Calculated properties

r2SCAN meta-GGA predicts that Al4NiSrSi2 [P4/mmm] has a ρλ figure of merit along the worst transport axis of 31.5 ×10⁻¹⁶ Ω m².